{"compound": "interstitial C near the interface of nitrided SiO2 on 4H-SiC(11-20)", "system": "7.3 Å into the 4H-SiC from interface 2, bonded to 1 C + 2 Si at charge +2, bonded to 1 C + 3 Si at charge -2", "method": "HSE06", "remark": "one site in one model; this method missed its lab check", "Hubbard U of the defect level, U_eff, with q = +1 as the middle charge state [eV]": 0.65, "Hubbard U of the defect level, U_eff, with q = 0 as the middle charge state [eV]": 1.07, "Hubbard U of the defect level, U_eff, with q = -1 as the middle charge state [eV]": 0.26}
{"compound": "an O vacancy near the interface of amorphous HfO2 on amorphous Al2O3", "system": "4.1 Å into the amorphous HfO2 from interface 1, at a site bonded to 3 Hf", "method": "HSE06", "remark": "one site in one model; this method missed its lab check", "Hubbard U of the defect level, U_eff, with q = 0 as the middle charge state [eV]": 1.44, "Hubbard U of the defect level, U_eff, with q = -1 as the middle charge state [eV]": 0.14}